Computed values

With r2SCAN, we obtain for La$_{6}$MnGe$_{2}$S$_{14}$ (No. 143) a mean Bader charge (La) of 1.95 e, a mean Bader charge (Mn) of 1.23 e, a mean Bader charge (Ge) of 1.44 e and a mean Bader charge (S) of -1.13 e.
Calculations on MgHfF$_{6}$ (No. 225) with r2SCAN yield a mean Bader charge (Mg) of 1.81 e, a mean Bader charge (Hf) of 2.95 e and a mean Bader charge (F) of -0.79 e.
With r2SCAN, we obtain for Li2CeAgBi2 (P-3m1) a mean Bader charge (Li) of 0.86 e, a mean Bader charge (Ce) of 1.49 e, a mean Bader charge (Ag) of -0.27 e and a mean Bader charge (Bi) of -1.47 e.
Calculations on MgVP$_{2}$O$_{7}$ (No. 2) with r²SCAN+U yield a mean Bader charge (Mg) of 1.79 e, a mean Bader charge (V) of 1.59 e, a mean Bader charge (P) of 3.88 e and a mean Bader charge (O) of -1.59 e.
With r²SCAN+U, we obtain for Fr2RbCoF6 (Immm) a mean Bader charge (Fr) of 0.94 e, a mean Bader charge (Rb) of 0.90 e, a mean Bader charge (Co) of 1.99 e and a mean Bader charge (F) of -0.79 e.
Calculations on Li3Tc2O6 (C2/m) with r2SCAN yield a mean Bader charge (Li) of 0.90 e, a mean Bader charge (Tc) of 2.08 e and a mean Bader charge (O) of -1.14 e.
With r2SCAN, we obtain for Y$_{4}$Rh$_{2}$CuGa (No. 123) a mean Bader charge (Y) of 1.57 e, a mean Bader charge (Rh) of -1.96 e, a mean Bader charge (Cu) of -1.18 e and a mean Bader charge (Ga) of -1.20 e.
Calculations on MgMn2B6 (Immm) with r2SCAN yield a mean Bader charge (Mg) of 1.70 e, a mean Bader charge (Mn) of 0.75 e and a mean Bader charge (B) of -0.54 e.
Calculations on Ca$_{2}$BN$_{2}$Cl (No. 62) with r2SCAN yield a mean Bader charge (Ca) of 1.56 e, a mean Bader charge (B) of 2.13 e, a mean Bader charge (N) of -2.20 e and a mean Bader charge (Cl) of -0.84 e.
Calculations on Mg$_{5}$Pt (No. 189) with r2SCAN yield a mean Bader charge (Mg) of 1.35 e and a mean Bader charge (Pt) of -4.62 e.
Calculations on Ce$_{2}$RuAl (No. 185) with r2SCAN yield a mean Bader charge (Ce) of 0.88 e, a mean Bader charge (Ru) of -2.00 e and a mean Bader charge (Al) of 0.25 e.
Calculations on BaV2(P2O7)2 (P-1) with r²SCAN+U yield a mean Bader charge (Ba) of 1.72 e, a mean Bader charge (V) of 2.08 e, a mean Bader charge (P) of 3.88 e and a mean Bader charge (O) of -1.53 e.